r2SCAN meta-GGA predicts that U2O5 (space group C2/c) has a shear modulus μ of 59 GPa and a modulus of elasticity of 154 GPa.
r2SCAN meta-GGA predicts that ZrTi2N4 (space group Fd-3m) has a shear modulus μ of 79 GPa and a modulus of elasticity of 214 GPa.
r2SCAN meta-GGA predicts that Sn₄C₂O₁₂P₂ (space group P2₁/c, #14) has a shear modulus μ of 17 GPa and a modulus of elasticity of 39 GPa.
r2SCAN meta-GGA predicts that Ga₄Ca₃O₉ (space group Cmm2, #35) has a shear modulus μ of 44 GPa and a modulus of elasticity of 115 GPa.
r²SCAN+rVV10 gives Zn₅Te₄Se (space group P3m1, #156) a shear modulus μ of 25 GPa and a modulus of elasticity of 65 GPa.
r2SCAN meta-GGA gives Sn₂PtHf₆ (space group P6̄2m, #189) a shear modulus μ of 63 GPa and a modulus of elasticity of 163 GPa.
r2SCAN meta-GGA predicts that Ti₇ZrN₈ (space group Fm3̄m, #225) has a shear modulus μ of 190 GPa and a modulus of elasticity of 468 GPa.
r2SCAN meta-GGA gives Zn₇AuGe₈As₁₂P₄ (space group P1, #1) a shear modulus μ of 37 GPa and a modulus of elasticity of 96 GPa.
r2SCAN meta-GGA predicts that Rh2Si (space group I4/mcm) has a shear modulus μ of 64 GPa and a modulus of elasticity of 177 GPa.
r2SCAN meta-GGA gives Mg2CuZn (space group Fm-3m) a shear modulus μ of 36 GPa and a modulus of elasticity of 91 GPa.
DFT (PBEsol) gives NiCoTi₂ (space group P4/mmm, #123) a shear modulus μ of 46 GPa and a modulus of elasticity of 128 GPa.
r²SCAN+rVV10 gives Ho₂NBr₂ (space group R3̄m, #166) a shear modulus μ of 27 GPa and a modulus of elasticity of 67 GPa.